First-principles data

A Si atom (in C2H6FSi; bonded to F and 2 C, and to Ru of the surface) of reacted SiMe3F (split into C2H6FSi (on Ru) and CH3 (on Ru)) on pristine RuAl(110) (1.00 nm⁻² coverage) was studied in PBEsol ΔSCF on r2SCAN+rVV10 geometries (remark: its lab check passed, but had no case like this; other products may be lower), where its Si 2p3/2 core-level binding energy (CLBE, Fermi-level reference, aligned to one measured peak) equals 100.30 eV.
Within r²SCAN, the N-Si pair (N_{O}–Si_{Zr}) in monoclinic ZrO2 [P21/c] (charge +3, at a 3-fold site of O, C1 symmetry, atom: the defect's N, with 2 O, 1 Si and 1 Zr as neighbours) is found to have a maximum eigenvalue of the atom's 3×3 on-site Hessian block (all other atoms frozen) of 36.2 eV/Å², an on-site IFC (intermediate axis, other atoms fixed) of 20.3 eV/Å² and an on-site IFC (softest axis, other atoms fixed) of 17.4 eV/Å².
Within optB88-vdW//rev-vdW-DF2, dissociation of adsorbed Al(CH3)2I into Al(CH3)2* and I* on Al-terminated Al3Ta(110) (remark: the same calculation in rev-vdW-DF2 missed its lab check) is found to have a reaction barrier measured from the adsorbed reactant of 0.26 eV and an Ea,app (from the gas-phase reactant) of -1.32 eV.
Zn and Hf co-doped wurtzite AlN (16.7% and 16.7% of cation sites, respectively) ((0001) layer biaxially strained by +1%, one quasi-random Al32Zn8Hf8N48 structure, one polar domain) was studied in GGA-PBEsol (remark: the same calculation in r2SCAN+rVV10 missed its lab check), where its piezoelectric strain coefficient d33,f of a clamped thin film, normal to the film plane equals 11.55 pm/V.
3-atom Sn cluster on α-SiO2(101) (cristobalite) with a surface F density of 4.9 nm⁻² (minimum-energy surface-parallel geometry) was studied in r2SCAN+rVV10, where its shortest Sn-Sn distance in the cluster equals 2.84 angstrom, its shortest interatomic distance to F in the surface equals 3.57 angstrom, its qB(cluster) equals 0.11 e, its net Hirshfeld spin moment of the cluster equals 1.9 Bohr magnetons and its adhesion energy relative to the free cluster frozen in its supported geometry (positive = bound) equals 0.36 eV.
An O atom (bonded to 2 In and 1 Ga; 3.45 Å from the defect) at an O vacancy (charge +2; the missing O was bonded to 3 In; nearest metals In at 2.2 Å, In at 2.3 Å, In at 2.6 Å, Ga at 3.3 Å and Zn at 3.7 Å) in amorphous InGaZnO4 of low density (4.75 g/cm³) was studied in HSE06 on r2SCAN geometries (remark: such values missed their lab check; a learned potential made the glass; includes a lasting rearrangement of the glass), where its ¹⁷O NMR quadrupolar coupling parameter C_Q equals 4.16 MHz.
Within RPBE//rev-vdW-DF2, the reaction cyclo[CH2CH2CH2CHCH]* → cyclo[CH2CH2CHCHCH]* + H* on Si-terminated TiSi(210) (axes b < c < a) (remark: not checked against measurements) is found to have a reaction energy for separately adsorbed reactants and products of 0.70 eV.
a free-standing (101) film of 5 cation layers cut from tetragonal (P42/nmc) Hf0.5Zr0.5O2 (indexed on a 3.6 × 3.6 × 5.2 Å cell, Hf and Zr in alternate planes, at -1.5% biaxial strain, bare) was studied in r2SCAN+rVV10 (remark: not checked against measurements), where its average bond length d_avg of O coordinated to 3 metal atoms at the surface with negative polarization charge equals 2.20 angstrom, its mean QTAIM charge of O coordinated by 3 cations at the negative-polarization surface equals -1.34 e, its average bond length d_avg of O coordinated to 4 metal atoms at the surface with negative polarization charge equals 2.19 angstrom and its mean QTAIM charge of O coordinated by 4 cations at the negative-polarization surface equals -1.34 e.
The Zn interstitial in cubic diamond (C) (uncharged) was studied in r2SCAN + T-matrix (remark: not checked against measurements), where its resonant frequency of phonon–defect scattering equals 7.1 THz.
Within r2SCAN with semicore states, a Ga atom (bonded to 4 O at 1.80 to 1.86 Å) in amorphous In-Ga oxide (In:Ga = 1:2) (defect-free, quenched sample 2) (remark: such values missed their lab check; a learned potential made the glass) is found to have a gallium-71 quadrupolar coupling C_Q of 19.1 MHz.
Within DD-PBE0 on r2SCAN+rVV10 geometries, anatase-phase TiO2 in which 1 Ga and 1 Sb replace Ti atoms in a cell of 8 formula units (stress-free P-42m cell, most stable atomic arrangement found) (remark: not checked against measurements) is found to have a computed electronic band gap of 3.80 eV.
Within optB88-vdW//rev-vdW-DF2, Ta(HBr)NBr4* → TaNBr4* + HBr* on the N-terminated ε-TaN(10-11) surface (remark: this method puts whole depositions too far uphill) is found to have a reaction energy for separately adsorbed reactants and products of -2.04 eV.